Calculated properties

| Formula | Case | Theory | Remark | Position of the slab's highest filled level prior to reaction, with the vacuum level set to zero [eV] | E_LUMO (slab, before reaction, vs. vacuum) [eV] | E_HOMO − E_vac of the slab (after the step, any gaseous product desorbed) [eV] | Vacuum-referenced energy of the slab's lowest unoccupied state after reaction and desorption of any volatile product [eV] |
|---|---|---|---|---|---|---|---|
| amorphous SiO2 with 4.1 F per nm² | etch step (*O)2SiF2 + HF(g) + NH3(g) → (*O)SiF3 + *OH + NH3(g) (HF breaking the Si-O back bond, with NH3 as the proton's relay), at the Si that starts bonded to F at 1.56, F at 1.58, O at 1.60 and O at 1.61 Å, whose 1.61 Å bond breaks, 1.45 nm² cell | r2SCAN+rVV10 | one edge is a state of the slab's back; one patch of a glass that a learned potential made; one site of one small amorphous model; the surface is metastable, as it has a lower form | -8.85 | -2.36 | -8.75 | -2.26 |